* monoclinic Ru$_{2}$CaS$_{5}$O [Cm]: HSE06 hybrid DFT (remark: doubtful: the cell and its end members may not have kept one structure) energy relative to the composition-weighted average of CaRu$_{2}$O$_{6}$ and CaRu$_{2}$S$_{6}$ in their P-31m forms 55.2 meV atom⁻¹